Calculated properties

| Compound | Symmetry | Case | Theory | Result |
|---|---|---|---|---|
| monoclinic Ir1 Pt1 Si2 | P2_1/m | biaxial ε_∥ = +1.5%, (100) plane | RPBE | DOS within ~0.2 eV of E_F 0.138 states/eV per atom |
| hexagonal Br2 Fe1 P2 Ta1 | P-6m2 | - | PBE+D3(BJ) | DOS within ~0.2 eV of E_F 0.531 states/eV per atom |
| L12 Ni3Pt | - | - | DFT (r2SCAN) | DOS within ~0.2 eV of E_F 1.236 states/eV per atom; spin polarization near E_F -76.47 %; largest local magnetic moment (spin contribution) 0.805 Bohr magnetons |
| trigonal Fe5 Pt1 | P-3m1 | at the lattice parameters of PtCu5 | DFT (PBE) | DOS within ~0.2 eV of E_F 1.996 states/eV per atom; spin polarization near E_F 6.83 %; largest local magnetic moment (spin contribution) 2.111 Bohr magnetons |
| ScNi3 | Pm-3m | - | DFT (PBEsol) | DOS within ~0.2 eV of E_F 0.964 states/eV per atom; Fermi-surface average of v_F 2.159 10⁵ m/s; spin polarization near E_F -42.67 %; Voigt–Reuss–Hill shear modulus 79.10 GPa; aggregate Young's modulus Y (VRH) 204.6 GPa; elastic constant C11 238.9 GPa |
| monoclinic Si4 Ti1 W1 Zr2 | Pm | under uniaxial strain of -2.4% in the [100] direction | DFT (r2SCAN) | DOS within ~0.2 eV of E_F 0.494 states/eV per atom; total energy per atom referenced to zero strain 8.573 meV/atom; longitudinal stress in uniaxial tension (+) or compression (−) -7.086 GPa |
| RuFeNiAl | F-43m | - | DFT (LDA) | DOS within ~0.2 eV of E_F 0.951 states/eV per atom; Fermi-surface average of v_F 2.177 10⁵ m/s; spin polarization near E_F -58.91 %; largest local magnetic moment (spin contribution) 2.815 Bohr magnetons |
| Zr2InC MAX phase | P63/mmc | +3% biaxial strain in the (0001) plane | DFT (PBEsol) | DOS within ~0.2 eV of E_F 0.298 states/eV per atom; total energy per atom referenced to zero strain 26.93 meV/atom; mean biaxial stress (tension positive) 8.102 GPa |
| tetragonal In3 P1 Sb2 | I4/mmm | - | r2SCAN+D3(BJ) | DOS within ~0.2 eV of E_F 0.551 states/eV per atom |
| Cd3Mg | R-3m | - | DFT (LDA) | DOS within ~0.2 eV of E_F 0.356 states/eV per atom; Fermi-surface average of v_F 10.55 10⁵ m/s |
| R8 Sn | R-3 | - | r2SCAN+SOC | DOS within ~0.2 eV of E_F 0.155 states/eV per atom |
| cubic O6 Re1 Sc1 Sr2 | Fm-3m | - | optB86b-vdW | DOS within ~0.2 eV of E_F 0.430 states/eV per atom |
| orthorhombic Se4 Si1 Zr1 | Cmmm | - | DFT (LDA) | DOS within ~0.2 eV of E_F 0.178 states/eV per atom |
| orthorhombic Hf3 Mo2 N5 | Immm | - | DFT (PBE) | DOS within ~0.2 eV of E_F 0.432 states/eV per atom |
| trigonal As1 Ga3 P1 Sb1 | P3m1 | biaxial ε_∥ = +0.75%, (0001) plane | DFT (LDA) | DOS within ~0.2 eV of E_F 0.030 states/eV per atom; total energy per atom referenced to zero strain 1.260 meV/atom; mean biaxial stress (tension positive) 1.137 GPa |
| rhombohedral C3 Ge2 Sn5 | R3m | - | DFT (LDA) | DOS within ~0.2 eV of E_F 0.246 states/eV per atom |